Formula & Space group & Case & experiment & Functional & Remark & Result \\
\hline
(10-10)-oriented N3NbTa2 surface & P-62m, #189 & d_slab = 9.0 Å & - & DFT (PBEsol) & - & average nearest-neighbor distance ⟨dNN⟩ 2.031 angstrom; z_max − z_min of the slab's atomic positions 8.066 angstrom; separation of the closest pair of atoms 1.959 angstrom \\
Cd3SSe2 & Cm, #8 & P_S (site 1 of 2), 1 in every 6 substituted & - & r2SCAN meta-GGA & - & ΔE_sub 2.50 eV \\
CGe2Si & R3m, #160 & - & - & r2SCAN meta-GGA & - & electronic DOS in a window of about ±0.2 eV centered on the Fermi energy 0.105 states/eV per atom \\
(001)-oriented NbSi6Ta2 surface & C222, #21 & d_slab = 19.8 Å & - & vdW-DF-C09 & - & work function 4.20 eV \\
Al3As4B2InP2 & C2, #5 & - & - & MACE-MPA-0+D3(BJ) (machine-learned potential) & - & bulk modulus B0 85 GPa \\
C6MoNbTa4 & Cm, #8 & - & - & DFT-LDA & - & calculated bandgap 0.00 eV \\
H12CrN4Cl2I & C2/m & neutral I-on-Cl antisite, 40-atom cell, from the pure elements & - & r2SCAN meta-GGA & doubtful: it includes the strain energy of another functional's geometry & formation enthalpy 1.24 eV \\
GeNiRuSi & Pmn21, #31 & - & - & DFT (PBEsol) & - & calculated bandgap 0.00 eV \\
Cs2H4AsPO8 & Pm & - & - & r2SCAN meta-GGA & doubtful & direction-averaged hole mass mh (harmonic mean) 6.580 m0 \\
ReRu & R-3m, #166 & - & - & DFT (PBEsol) & - & calculated bandgap 0.00 eV \\
diamond cubic silicon & - & - & longitudinal speed of sound = 8.929 km/s (298 K, quasi-isotropic), transverse speed of sound = 5.84 km/s, Debye temperature = 645 K (cubic, single crystal) & DFT (PBEsol) & - & longitudinal wave speed cL in a polycrystal 8.697 km/s; aggregate shear-wave velocity VS 5.141 km/s; ΘD (elastic) 623.3 K \\
ScNbO4 & Pmn21 & (100) surface, 5.1 Å film & - & DFT (PBE) & - & electron affinity (EA) 3.40 eV \\
O2Sc2Se & I4/mmm, #139 & V_Sc (q = 0), calculated in a cell of 45 atoms & - & r2SCAN meta-GGA & doubtful & total magnetization of the cell 0.310 Bohr magnetons; max. atomic spin moment ms 0.062 Bohr magnetons \\
(100)-oriented sodium zinc antimonide surface & P4/nmm, #129 & d_slab = 8.8 Å & - & r2SCAN meta-GGA & - & electron affinity (EA) 3.10 eV \\
FeNi & P-6m2, #187 & - & Fe0.5Ni0.5 (alloy, Fm-3m): saturation moment per atom = 1.56 μB (single crystal, 300 K, disordered, volume magnetization) & DFT (PBEsol) & - & magnetic moment per atom 1.54 μB per atom \\
AlGa4P5 & Imm2, #44 & - & - & r2SCAN meta-GGA & doubtful: it includes the strain energy of another functional's geometry & formation energy per atom -0.56 eV per atom \\
S2Se4Sn3 & C2/m, #12 & nanosheet, layer count 2 & - & PBE+D3(BJ) & - & average nearest-neighbor distance ⟨dNN⟩ 2.647 angstrom; vertical distance between the top and bottom atoms 9.265 angstrom; average spacing between adjacent layers 5.982 angstrom \\
CsCl-type ruthenium aluminide & - & Ni_Ru, 1 in every 16 substituted & - & SevenNet-l3i5 (machine-learned potential) & - & ΔE_sub -0.23 eV \\
(100)-oriented CoGeNiSi surface & P21, #4 & d_slab = 13.7 Å & - & r²SCAN+rVV10 & - & electronic DOS in a window of about ±0.2 eV centered on the Fermi energy 0.520 states/eV per atom \\
HfNbO8TiV & Cm, #8 & - & - & DFT (PBEsol) & - & electronic DOS in a window of about ±0.4 eV centered on the Fermi energy 0.318 states/eV per atom; spin polarisation near the Fermi level 78.64 %; max. atomic spin moment ms 1.347 Bohr magnetons; ΔH_mix relative to HfTiV2O8 (Cm) and HfTiNb2O8 (Cm) -22.86 meV atom⁻¹ \\
(11-20)-oriented calcium nitride hydride surface & P-3m1, #164 & d_slab = 3.5 Å & - & PBEsol+D3 & doubtful: it includes the strain energy of another functional's geometry & γ_surf 0.84 J m-2 \\
cesium silver bismuth iodide double perovskite & - & - & - & DFT (PBEsol) & - & mass density 5.245 g/cm^3; average nearest-neighbor distance ⟨dNN⟩ 3.194 angstrom; a 11.94 angstrom; I–neighbour distance averaged over the 2 closest atoms 2.985 angstrom \\
(100)-oriented rutile vanadium dioxide surface & - & d_slab = 11.3 Å & - & DFT (PBEsol) & - & γ_surf 0.70 J m-2 \\
SiSn & P3m1, #156 & Al_Si (site 2 of 3), 8.33% Al substitution & - & DFT (PBE) & - & calculated maximum bandgap in the neighbourhood of the Fermi energy 0.234 eV; calculated HOMO-LUMO energy gap ΔEHL 0.000 eV \\
(100)-oriented La2Na2OSb2 surface & Imm2, #44 & d_slab = 7.0 Å & - & MACE-MPA-0 (machine-learned potential) & - & γ_surf 0.54 J m-2 \\
CoCu2 & I4/mmm & (001) surface, 16.9 Å film & - & DFT (PBE) & - & work function 4.55 eV \\
C12Ge2PbSi9 & P3m1, #156 & - & - & GFN1-xTB (tight binding) & - & bulk modulus B0 191 GPa \\
HfZr2Se5Te & Cm & sheet, 1 layer & - & PBE+D3(BJ) & - & formation energy per atom -1.15 eV per atom \\
KBiO3 & R-3c & (11-20) surface, 9.1 Å film & - & DFT (PBE) & - & average nearest-neighbor distance ⟨dNN⟩ 2.202 angstrom; z_max − z_min of the slab's atomic positions 8.646 angstrom; separation of the closest pair of atoms 1.992 angstrom \\
Ir & - & (001) film, about 10 Å thick & - & vdW-DF & - & work function 5.12 eV \\
AsCdSe3 & R-3, #148 & - & - & optB88-vdW & - & GH 15.96 GPa; isotropic Young's modulus in the Voigt–Reuss–Hill (VRH) scheme 41.23 GPa; second-order elastic constant C11 75.74 GPa; second-order elastic constant C12 29.55 GPa; second-order elastic constant C13 18.19 GPa; second-order elastic constant C33 36.98 GPa \\
omega-phase titanium & - & - & - & r2SCAN meta-GGA & - & electronic DOS in a window of about ±0.4 eV centered on the Fermi energy 0.955 states/eV per atom \\